Computed values

| Formula | Space group | Theory | Result |
|---|---|---|---|
| Zn₂RuCl₈ | P1̄ | r²SCAN+rVV10 | electron effective mass at 4° from the normal to the bc plane 5.5 mₑ; electron effective mass m_e* at 4° to [011̄] 10 mₑ |
| C₁₂H₁₆Cl₄N₂O₆Pd | P1̄ | r²SCAN+rVV10 | electron effective mass m_e* at 18° to [11̄1̄] 2.5 mₑ; electron effective mass m_e* at 3° to [011̄] 2.9 mₑ; electron effective mass m_e* at 17° to [111] 5.7 mₑ |
| TlPbMn2Cl8 | P-3 | r²SCAN+U+rVV10 | m_e* in the ab plane 0.99 mₑ; m_e*[001] 0.22 mₑ |
| TlMnVS₃ | Cmcm | r2SCAN meta-GGA | m_e*[001] 0.64 mₑ; electron effective mass along the a axis 1.5 mₑ; electron effective mass along the b axis 19 mₑ |